1. 1T-HfS2 (P-3m1): HSE06 hybrid DFT theoretical band gap 1.76 eV; vs experiment: band gap = 1.9 eV
2. Y2IrGa8 (P4/mmm): r2SCAN meta-GGA theoretical band gap 0.00 eV